{"formula": "Al1 B2 N3", "sg": "Cmcm, orthorhombic", "case": "at a pressure of 2 GPa", "xc": "rev-vdW-DF2", "maximum first-shell Al–neighbour separation r_max [angstrom]": 1.818, "volume change [%]": -4.934}
{"formula": "Al5 Cu2 Ir1 Ni2", "sg": "Cm, monoclinic", "case": "+2% isotropic strain within the (001) plane", "xc": "GGA-PBE", "maximum first-shell Al–neighbour separation r_max [angstrom]": 3.175, "(001) out-of-plane strain [%]": -1.281}
{"formula": "ordered AlTa0.5Nb0.5O4", "sg": "Cm, monoclinic", "case": "-0.75% isotropic strain within the (001) plane", "xc": "GGA-PBE", "maximum first-shell Al–neighbour separation r_max [angstrom]": 2.023, "(001) out-of-plane strain [%]": 0.468}
{"formula": "Al5 In1 O12 W1", "sg": "P1, triclinic", "xc": "GGA-PBE", "maximum first-shell Al–neighbour separation r_max [angstrom]": 2.139}
{"formula": "ordered Ga0.25Al0.75P0.25Sb0.25As0.5", "sg": "Amm2, orthorhombic", "case": "+1.2% isotropic strain within the (001) plane", "xc": "GGA-PBE", "maximum first-shell Al–neighbour separation r_max [angstrom]": 2.637, "(001) out-of-plane strain [%]": -1.127}
{"formula": "β-GaAlO3", "sg": "C2/m, monoclinic", "case": "+2.4% isotropic strain within the (010) plane", "xc": "GGA-PBE", "maximum first-shell Al–neighbour separation r_max [angstrom]": 1.847, "(010) out-of-plane strain [%]": -1.147}
{"formula": "ordered In0.25Ga0.5Al0.25P", "sg": "Amm2, orthorhombic", "case": "-1% isotropic strain within the (100) plane", "xc": "GGA-PBEsol", "maximum first-shell Al–neighbour separation r_max [angstrom]": 2.401, "(100) out-of-plane strain [%]": 0.649}
{"formula": "Al1 Ga1 In1 N3", "sg": "Cm, monoclinic", "case": "uniaxial strain ε = +2.4% along [100]", "xc": "GGA-PBE", "maximum first-shell Al–neighbour separation r_max [angstrom]": 1.950, "mean transverse strain ε_trans [%]": -0.648}